trigonal Hf₆CNO (No. 149), uniaxial [1-100] strain of -1.5%
functional: r2SCAN
remark: without LO-TO splitting
highest optical phonon frequency at Γ: 614 cm^-1